{"compound": "amorphous In-Ga-Zn oxide (In:Ga:Zn = 2:2:1)", "system": "Ga atom (bonded to 4 O; 3.51 Å from the defect) at interstitial H (charge +1; as a hydroxyl; nearest metals Ga at 2.3 Å, Zn at 2.6 Å, Ga at 2.9 Å, In at 3.1 Å and Ga at 3.2 Å)", "method": "LAK on r2SCAN geometries", "remark": "such values missed their lab check; a learned potential made the glass; includes a lasting rearrangement of the glass", "⁷¹Ga quadrupolar coupling constant C_Q [MHz]": -17.0}
{"compound": "Rh(111) bearing 1.0 terrace Br per nm²", "system": "etch step *Rh + *Br → RhBr(g) (the Rh is an adatom, and takes Br from the terrace), 0.99 nm² cell", "method": "rev-vdW-DF2//r2SCAN+rVV10", "remark": "not checked against measurements; its electronic state is in doubt; r2SCAN+rVV10's magnetism here may be an artefact", "activation barrier from the start of the path [eV]": 0.17, "barrier for the reverse step, starting from the adsorbed products [eV]": 0.17}
{"compound": "the reaction C2H4* + O* → CH2CH* + OH* on Ni(111)", "method": "harmonic transition-state theory on RPBE//rev-vdW-DF2", "log10 of the forward rate constant in s⁻¹ at 200 °C, per site at unit coverages": 0.5, "log10 of the forward rate constant in s⁻¹ at 300 °C, per site at unit coverages": 2.7, "log10 of the forward rate constant in s⁻¹ at 400 °C, per site at unit coverages": 4.3, "300 °C reverse rate constant per site at unit coverages, log10(k/s⁻¹)": 5.1}
{"compound": "5-layer stack of WSe2 in AbA CaC AbA BcB CbC stacking", "system": "sites lettered from the bottom, anions in capitals", "method": "r2SCAN+rVV10", "remark": "not checked against measurements", "Ev(Γ) vs. top-surface vacuum level [eV]": -5.102, "wavefunction weight on layer 1 from the bottom at the valence band edge Ev [%]": 2, "wavefunction weight on layer 2 from the bottom at the valence band edge Ev [%]": 12, "wavefunction weight on layer 3 from the bottom at the valence band edge Ev [%]": 33, "wavefunction weight on layer 4 from the bottom at the valence band edge Ev [%]": 42, "wavefunction weight on layer 5 from the bottom at the valence band edge Ev [%]": 12}
{"compound": "zincite (ZnO)", "system": "Rh at the Zn position (RhZn), net spin 1 μB at charge +2 and 2 μB at charge +1", "method": "DD-r2SCAN + one-dimensional multiphonon theory with HSE06 coupling", "remark": "from an extrapolated curve; other routes probably dominate; such values missed their lab check badly, and real capture can be far faster", "electron trapping cross-section at 300 K, direct multiphonon mechanism, trap charge +2 before capture [cm²]": 6e-18}
{"compound": "surface of dried amorphous SiO2, with exposed Si atoms under strain and 1.4 free OH per square nanometre", "system": "N atom (in C2H6N; bonded to 2 C, and to Si of the surface) of reacted ZrCp(NMe2)3 (split into C9H17N2Zr (on O) and C2H6N (on Si)), coverage 0.69 per nm²", "method": "r2SCAN ΔSCF on r2SCAN+rVV10 geometries", "remark": "its lab check passed, but had no case like this; one small patch, and a learned potential made the glass; the surface is metastable, as it has a lower form; other products may be lower", "N 1s XPS binding energy referred to the vacuum level of the surface before adsorption and calibrated to a single measured peak [eV]": 404.14}
{"compound": "gas-phase dissociative ionization e⁻ + YCp3 → YCp2 + Cp⁺ + 2 e⁻", "method": "ωB97M-V//ωB97X-D3(BJ)", "remark": "not checked against measurements", "0 K thermochemical limit for the reaction [eV]": 12.49}
{"compound": "L12 Rh3Ti", "system": "r2SCAN structure", "method": "r2SCAN + spin-orbit coupling + Boltzmann transport with a constant relaxation time", "remark": "the same calculation in r2SCAN missed its lab check on Hall coefficients for a constant mean free path", "ordinary RH at 295 K (low-field limit, negative if electron-like) [×10⁻¹⁰ m³/C]": 2.07}
{"compound": "hexagonal La2O3", "system": "C at the O position (CO), charge -1, spin 1/2, on the O site with 6 La at a mean 2.73 Å, about D3d symmetry, nucleus: O with 4 La at 2.35 to 2.39 Å, 3.2 Å from the atom with the most spin, mean of 6 alike", "method": "PBEsol on HSE06 geometries", "isotropic ¹⁷O hyperfine constant A_iso [MHz]": -0.38, "anisotropic ¹⁷O hyperfine coupling constant b (A∥ = a + 2b) [MHz]": -0.94, "e²qQ/h for ¹⁷O [MHz]": 0.14, "spin density integrated over the atom's Voronoi cell [electrons]": 0.009}
{"compound": "pristine RuAl(110)", "system": "surface Al atom (bonded to 6 Ru and 3 Al, and to Ru of the adsorbate; 0.1 Å above the adsorbate-free surface's top heavy atom) beside intact adsorbed Ru(EtCp)2, coverage 1.00 per nm²", "method": "r2SCAN on r2SCAN+rVV10 geometries", "remark": "partly dissociated, with a bond stretched by over 18%; at best metastable, as a reacted form is lower", "Bader atomic charge q(Al) in the electronic ground state [e]": 1.73, "Al Bader charge (core-hole state, incl. hole charge) [e]": 0.29}
{"compound": "elementary step BH3* → BH2* + H* on O-covered Mo(110) with 10.7 preadsorbed O atoms per nm²", "system": "1.12 nm² cell", "method": "harmonic transition-state theory on rev-vdW-DF2", "remark": "this method missed its lab check on clean surfaces' barriers; the layer has a lower arrangement that the search missed; the barrier may be far too high, as the path may not begin at the reactant's lowest pose; the layer rearranges into a higher form than its reference, and a lower one may exist; the barrier may be too low, as DFT didn't follow the whole path; any barrier to entering the layer is left out", "decadic logarithm of the reactive sticking coefficient at 300 °C in the absence of blocking by the layer": 0.0}
{"compound": "Br loss from SiBr3I* to give SiBr2I* and Br* on Si-terminated C49-TiSi2(021) (a axis shortest, b axis longest)", "method": "harmonic transition-state theory on optB88-vdW//rev-vdW-DF2", "remark": "the same calculation in rev-vdW-DF2 missed its lab check on barriers; the surface itself rearranges; a bond is so stretched that an adsorbate may be little more than its pieces", "300 °C reverse rate constant per site at unit coverages, log10(k/s⁻¹)": -1.2}
{"compound": "Cl⁺ fragment ion production via e⁻ + Si(CF3)Cl → Si(CF3) + Cl⁺ + 2e⁻ in the gas phase", "method": "ωB97M-V//ωB97X-D3(BJ)", "remark": "not checked against measurements", "0 K thermochemical limit for the reaction [eV]": 17.57}
{"compound": "Al(CH3)3I adsorbed on Al-terminated γ-TiAl(110)", "method": "RPBE//rev-vdW-DF2", "remark": "the same calculation in rev-vdW-DF2 missed its lab check", "formation energy referenced to solid Al and gas-phase CH4, HI and H2 [eV]": 0.88}
{"compound": "bare TiN(100)", "system": "C atom (bonded to 3 H and Ga, and to Ti of the surface) of intact adsorbed GaMe3, coverage 0.86 per nm²", "method": "r2SCAN+rVV10", "d_min(C–H) [angstrom]": 1.09, "longest C-H bond distance [angstrom]": 1.10, "d_C-Ga [angstrom]": 2.02, "bond length between adsorbate C and surface Ti [angstrom]": 2.67, "height above the topmost non-hydrogen atom of the adsorbate-free surface [angstrom]": 2.6}
{"compound": "rupture of the Si–O bond of the HSQ model compound SiH2(OH)–OSiH3 by the HF2⁻ anion in aqueous media", "system": "3 further explicit waters, etchant at 1 mol/L, associative path", "method": "LC-ωPBE-D3(BJ)/SMD//B3LYP-D4", "remark": "this method missed its lab check; the change with temperature is unreliable", "log10 of the reaction rate per bond in 1/s from the Eyring equation at 80 °C with 1 M etchant": 4.4}
{"compound": "hydrolytic P–O scission by H3O⁺(aq) in PO(OH)2-OPO(OH)2 (PSG cluster model)", "system": "3 further explicit waters, etchant at 1 mol/L, associative path", "method": "DLPNO-CCSD(T)/CBS//B3LYP-D4 plus ωB97M-V/SMD solvation", "remark": "this method missed its lab check; probably too high, as the hydronium must stay beside the bond", "Δ‡G at 25 °C (greatest increase from the reactants or any preceding local minimum) [kJ mol⁻¹]": 89.9, "log10 of the reaction rate per bond in 1/s from the Eyring equation at 25 °C with 1 M etchant": -3.0}
{"compound": "Sr–Re pair (neutral atoms, isolated)", "system": "lowest electronic state found, classical scattering by the repulsive part of the potential, Re striking Sr at rest, by laboratory energy", "method": "scalar-relativistic r2SCAN", "remark": "not checked against measurements", "nuclear stopping cross section per target atom at a projectile energy of 313 eV [eV Å²]": 675, "nuclear stopping cross section per target atom at a projectile energy of 938 eV [eV Å²]": 1330, "nuclear stopping cross section per target atom at a projectile energy of 3125 eV [eV Å²]": 2540, "nuclear stopping cross section per target atom at a projectile energy of 9375 eV [eV Å²]": 4210}
{"compound": "NO(ad) → N(ad) + O(ad) on IrSi(011) (Si termination, b < a < c)", "method": "r2SCAN+rVV10//rev-vdW-DF2", "remark": "the same calculation in rev-vdW-DF2 missed its lab check", "energy barrier for the surface reaction from the adsorbed initial state [eV]": 0.31}
{"compound": "zinc-blende GaSb", "space_group": "F-43m", "system": "P on Sb's site, neutral, 1e20 defects/cm³", "method": "HSE06 (partly with r2SCAN force constants) + T-matrix and Boltzmann transport", "remark": "the same calculation in r2SCAN missed its lab check", "average phonon-defect relaxation rate 1/τ at 0.5 THz, force-constant change only [ns⁻¹]": 0.0050, "average phonon-defect relaxation rate 1/τ at 1 THz, force-constant change only [ns⁻¹]": 0.14, "average phonon-defect relaxation rate 1/τ at 1.5 THz, force-constant change only [ns⁻¹]": 3.2, "average phonon-defect relaxation rate 1/τ at 2 THz, force-constant change only [ns⁻¹]": 24, "average phonon-defect relaxation rate 1/τ at 3 THz, force-constant change only [ns⁻¹]": 14}
{"compound": "rocksalt-structured GaN with 2.08% of its cation sites taken by Li and 4.17% by Zr", "system": "stress-free, one quasi-random Ga45Zr2LiN48 cell", "method": "r2SCAN+rVV10", "volume per cation [Å3]": 18.98}
{"compound": "gaseous BMe2(SiCl3)", "system": "name: dimethyl(trichlorosilyl)borane", "method": "PBE0-D3(BJ)//ωB97X-D3(BJ)", "remark": "not checked against measurements", "vertical ionisation energy (VIE) [eV]": 9.80, "adiabatic IE [eV]": 8.95, "electron affinity at the fixed neutral geometry [eV]": 0.50, "EA_ad [eV]": 1.13, "anion vertical electron detachment energy (VEDE) [eV]": 1.65}
{"compound": "the reaction CH3C(O)CHCCH2* → CH3C(O)CHCCH* + H* on Al/Ir-terminated IrAl(110)", "method": "r2SCAN+rVV10//rev-vdW-DF2", "remark": "the same calculation in rev-vdW-DF2 missed its lab check", "energy barrier for the surface reaction from the adsorbed initial state [eV]": 0.45, "transition-state energy relative to the gas-phase reactant [eV]": -2.55}
{"compound": "gas-phase dissociation SnMe2I2⁻ → SnMe2I⁻ + I", "method": "ωB97M-V//ωB97X-D3(BJ)", "remark": "not checked against measurements", "dissociation energy (T = 0 K) [eV]": 1.84}